{"formula": "MgSc2Ag", "sg": "Fm-3m", "xc": "HSE06 hybrid DFT", "softest optical mode frequency at q = 0 (negative if unstable) [1/cm]": 93.37}
{"formula": "MnAl", "sg": "Pm-3m", "case": "+1% biaxial strain in the (111) plane", "xc": "HSE06 hybrid DFT", "softest optical mode frequency at q = 0 (negative if unstable) [1/cm]": 270.8}
{"formula": "ZrMgSi", "sg": "P-6m2", "xc": "GGA-PBEsol", "softest optical mode frequency at q = 0 (negative if unstable) [1/cm]": 44.98}
{"formula": "K2CaTiS4", "sg": "P2/m", "xc": "PET-OMat-S (machine-learned potential)", "softest optical mode frequency at q = 0 (negative if unstable) [1/cm]": -144.9}
{"formula": "Cs2SeI4", "sg": "I4/mmm", "xc": "r2SCAN+D4", "softest optical mode frequency at q = 0 (negative if unstable) [1/cm]": 13.27, "ε∞ (isotropic average)": 3.691, "isotropically averaged refractive index n(λ → ∞)": 1.921}
{"formula": "zirconium germanate", "sg": "I41/amd", "case": "-0.5% (001) biaxial strain", "xc": "GGA-PBEsol", "softest optical mode frequency at q = 0 (negative if unstable) [1/cm]": 90.82, "lattice thermal conductivity (κxx + κyy + κzz)/3 at 300 K [W m⁻¹ K⁻¹]": 13.35, "κph(300 K) perpendicular to the c axis [W m⁻¹ K⁻¹]": 12.61, "lattice contribution to the c-axis thermal conductivity at 300 K [W m⁻¹ K⁻¹]": 14.81, "Tr(κL)/3 at 300 K with zero isotopic mass variance [W m⁻¹ K⁻¹]": 13.54}
{"formula": "lead(II) bromide", "sg": "Fm-3m", "xc": "PET-OMAD-S (machine-learned potential)", "softest optical mode frequency at q = 0 (negative if unstable) [1/cm]": 50.22}
{"formula": "InGa5N5Sb", "sg": "P3m1", "xc": "PET-OMat-S (machine-learned potential)", "softest optical mode frequency at q = 0 (negative if unstable) [1/cm]": 27.28}
{"formula": "Ga7P3As3Sb", "sg": "R3m", "case": "under uniaxial strain of +2.4% in the [0001] direction", "xc": "r2SCAN meta-GGA", "softest optical mode frequency at q = 0 (negative if unstable) [1/cm]": 36.02}
{"formula": "ordered ZnSe0.5Te0.5", "sg": "P3m1", "case": "external pressure of 0.5 GPa", "xc": "r2SCAN meta-GGA", "softest optical mode frequency at q = 0 (negative if unstable) [1/cm]": 28.79}
{"formula": "15R-silicon carbide", "sg": "R3m", "case": "under uniaxial strain of +1.6% in the [11-20] direction", "xc": "GGA-PBEsol", "softest optical mode frequency at q = 0 (negative if unstable) [1/cm]": 160.0}
{"formula": "TeO3", "sg": "R-3c", "case": "-2% biaxial strain in the (0001) plane", "xc": "r2SCAN meta-GGA", "softest optical mode frequency at q = 0 (negative if unstable) [1/cm]": 226.8, "lattice thermal conductivity (κxx + κyy + κzz)/3 at 300 K [W m⁻¹ K⁻¹]": 66.92, "κph(300 K) perpendicular to the c axis [W m⁻¹ K⁻¹]": 56.19, "lattice contribution to the c-axis thermal conductivity at 300 K [W m⁻¹ K⁻¹]": 88.39, "Tr(κL)/3 at 300 K with zero isotopic mass variance [W m⁻¹ K⁻¹]": 69.71}